DFT results

zincblende GaP, point defect Nb(Ga), energetically preferred configuration in each charge state by HSE06 (remark: the spin is unsure; a charge isn't stable at this strain; not checked against measurements) → E_v-referenced 0/-1 charge-state transition energy at +2% biaxial strain in the (001) plane, most favourable orientation 1.965 eV
Si-I, nearest-neighbor Te(Si)–Bi(Si) pair, energetically preferred configuration in each charge state by HSE06 (remark: a charge isn't stable at this strain) → E_v-referenced +1/0 charge-state transition energy at +2% biaxial strain in the (001) plane, most favourable orientation 0.834 eV